A15 AuV₃
functional: vdW-DF3-opt1
density of states within about 0.4 eV of the Fermi level: 1.418 states/eV per atom